CaO in P63/mmc, +1.5% biaxial strain in the (0001) plane, other dimensions held by HISS → computed minimum direct band gap 5.813 eV [lab value: unstrained CaO (phase not stated): smallest direct gap 6.88 eV (2 K, at X)]
InAl4SbAs4 in R3m, no. 160, under biaxial strain of +1% in the (11-20) plane by HSEsol+SOC → computed E_gap 1.1 eV
ScAuIn in F-43m, no. 216 by LDA → mean atomic volume 22 Å³/atom
LaAl2Sb in P4/mmm, no. 123, same cell size and shape as LaSn2Sb by PBEsol → electronic density of states near the Fermi level (within about 0.2 eV) 0.605 states/eV per atom, average v_F 6.275 10⁵ m/s